First-principles data

Formula & Space group & Case & Method & Remark & Result \\
\hline
tetragonal Y4AsTe3 & I4/mmm, #139 & - & DFT-PBEsol & - & computed VBM–CBM gap 0.00 eV \\
monoclinic RbKCs2Te6 & Cm, #8 & - & MS2 & doubtful & hole conductivity effective mass (directional harmonic mean) 1.063 mₑ \\
tetragonal AuRu2Ti3 & P4/mmm, #123 & (101) face, thickness t = 11.6 Å & DFT-PBEsol & - & DOS within ~0.2 eV of E_F 0.851 states/eV per atom \\
trigonal SrBa2Sb2 & P-3m1, #164 & - & SevenNet-0 (machine-learned potential) & - & B_0 23 GPa \\
orthorhombic CuBa2O3 & Immm, #71 & - & DFT (LDA) & - & DOS within ~0.4 eV of E_F 0.128 states/eV per atom \\
tetragonal Ca4Sr4Si3Ge & I4mm, #107 & - & DFT-r2SCAN & - & atomic volume 31.5 A^3/atom \\
Mn2Rh4AlSi & P4/mmm & - & DFT-r2SCAN & - & DOS within ~0.4 eV of E_F 0.218 states/eV per atom; spin polarization P close to the Fermi level 62.84 %; largest local magnetic moment (spin contribution) 3.851 μ_B \\
tetragonal Al2Co3W & P4/mmm, #123 & (110) face, thickness t = 5.8 Å & DFT-HSE06 & doubtful: it includes the strain energy of another functional's geometry & surface formation energy 2.97 J/m2 \\